Simulation summary

[HSE] CsVAsPS7 (No. 1): total magnetic moment per atom = 0.18 μB per atom
[r²SCAN+rVV10] Cr2PdTe6 (No. 162), free-standing 2D crystal, 1-layer slab: total magnetic moment per atom = 0.58 μB per atom